The (101) surface of NaCuReCl6 [P21] (slab: large) was studied in the study of adsorption in HSE06+D4 (starting from r²SCAN+rVV10's structures), where its CO adsorption energy (HSE06+D4) equals -0.69 eV.

Within the study of adsorption in HSE06+D4 (starting from r²SCAN's structures), the (110) surface of Ge6 Ni6 Pd5 [Amm2] is found to have a CO adsorption energy (HSE06+D4) of -1.77 eV.

Within the study of adsorption in HSE06+D4 (starting from r²SCAN's structures), the (100) surface of Ag1 Al1 Ge1 S4 [I-4] (slab: large) is found to have a CO adsorption energy (HSE06+D4) of -0.48 eV.

Within the study of adsorption in HSE06+D4 (starting from r²SCAN's structures), the (100) surface of alpha-samarium sesquisulfide [Pnma] is found to have a CO adsorption energy (HSE06+D4) of -0.52 eV.

Within the study of adsorption in HSE06+D4 (starting from r²SCAN's structures), the (100) surface of half-Heusler ThPtSn (slab: large) is found to have a CO adsorption energy (HSE06+D4) of -1.21 eV.

The (100) surface of Ag1 Al2 P1 S6 [Fdd2] (slab: large) was studied in the study of adsorption in HSE06+D4 (starting from r²SCAN's structures), where its CO adsorption energy (HSE06+D4) equals -0.71 eV.

The (010) surface of As4 Be1 Si2 Zn1 [Pc] was studied in the study of adsorption in HSE06+D4 (starting from r²SCAN's structures), where its CO adsorption energy (HSE06+D4) equals -0.43 eV.

The (011) surface of Li2PaBr6 [Pnnm] (slab: large) was studied in the study of adsorption in HSE06+D4 (starting from r²SCAN+rVV10's structures), where its CO adsorption energy (HSE06+D4) equals -0.32 eV.

Within the study of adsorption in HSE06+D4 (starting from r²SCAN's structures), the (11-20) surface of Al1 Cr1 S4 Zn1 [P3m1] is found to have a CO adsorption energy (HSE06+D4) of -1.19 eV.

The (110) surface of As4 Be1 Ge1 Si1 Zn1 [I-4] (slab: large) was studied in the study of adsorption in HSE06+D4 (starting from r²SCAN's structures), where its CO adsorption energy (HSE06+D4) equals -0.94 eV.

The (010) surface of Cu1 In1 O8 W2 [C2/c] (slab: large) was studied in the study of adsorption in HSE06+D4 (starting from r²SCAN's structures), where its CO adsorption energy (HSE06+D4) equals -0.92 eV.

The (010) surface of Ag1 Fe1 Se2 [Ibam] was studied in the study of adsorption in HSE06+D4 (starting from r²SCAN's structures), where its CO adsorption energy (HSE06+D4) equals -0.16 eV.